Simulation summary

Q: What does optB88-vdW//rev-vdW-DF2 give for the step from cyclo[C(CH(CH₃)₂)CHCHC(CH₂)CHCH]* and O* (initial state) to cyclo[C(C(CH₃)₂)CHCHC(CH₂)CHCH]* and OH* (final state) on the Ru(0001) facet (remark: the same calculation in rev-vdW-DF2 missed its lab check)?
A: The reaction barrier referenced to the separately adsorbed reactants is 1.66 eV.

Task: estimate the RPBE result for an O vacancy defect near the interface of an amorphous Al₂O₃ film with a β-Ga₂O₃(-201) substrate (1.1 Å into the amorphous Al2O3 from interface 1, total charge 0, reaction: the O vacancy + H2 → 2 H on its cations) (remark: one path at one site in one model; not checked against measurements).
Answer: forward energy barrier 0.47 eV, activation energy for the reverse reaction, Ea,r 2.33 eV and energy change of the reaction (products minus reactants) -1.87 eV